Simulation summary

* VMnSiO4 (Pnma): r²SCAN+U total magnetic moment per atom 0.29 μB per atom
* Ti2TaC (P21/m), no spin: r²SCAN E_f -0.50 eV/atom
* Mn7SiO16 (Cmmm): r²SCAN+U calculated E_gap 0.70 eV
* BeMoSiO6 (P1): AFQMC on cohesion (against r²SCAN) change in cohesive energy on going from DFT to auxiliary-field QMC -0.05 eV/atom
* PdS2O7 (I4/m), (101) surface: r²SCAN+rVV10 surface formation energy 0.37 J/m²
* TiMo4Fe3 (R-3m): GGA-PBEsol total magnetic moment per atom 0.51 μB per atom
* InSc3Se6 (I4_1/amd): r²SCAN+rVV10 E_f -1.63 eV/atom
* Be2ZnTe3 (P6_3/mmc): r²SCAN+rVV10 density 4.76 g/cm^3, signed distance to the hull of all other phases (positive above) 231 meV atom⁻¹, E_coh per atom 3.08 eV/atom
* ZrZn2O4 (Cc): r²SCAN atomic volume 11.8 Å^3/atom
* Sn2InTe (P-3m1): r²SCAN total magnetic moment per atom 0.00 μB per atom
* InCsO2 (Pbca): r²SCAN total magnetic moment per atom 0.00 μB per atom
* AlCrV(0001) surface (P-3m1): r²SCAN surface formation energy 2.21 J/m²